single Ag atom adsorbed on Ir(111) at a biaxial strain of −3% by r2SCAN+rVV10 → nearest-neighbor Ir distance at the lowest-energy site 2.73 Å, vertical adatom height in the most favourable adsorption site, referenced to the clean surface's outermost atom 2.26 Å, Bader charge in the most favourable adsorption site 0.27 e, adatom local spin magnetic moment, magnitude, by Hirshfeld analysis at the energetically most favourable site 0.00 μ_B, hcp−fcc hollow-site energy difference 0.030 eV